DFT-LDA predicts that MgInGaO$_4$ (Imma) (remark: doubtful: it includes the strain energy of another functional's geometry) has an energy of mixing ΔE$_{mix}$ (reference states: MgGa$_2$O$_4$ and MgIn$_2$O$_4$, both in space group Fd$\bar{3}$m) of 29.36 meV/atom.

DFT (PBE) gives Mg$_2$InGa$_3$O$_8$ (R$\bar{3}$m) an energy of mixing ΔE$_{mix}$ (reference states: MgGa$_2$O$_4$ and MgIn$_2$O$_4$, both in space group Fd$\bar{3}$m) of 22.23 meV/atom.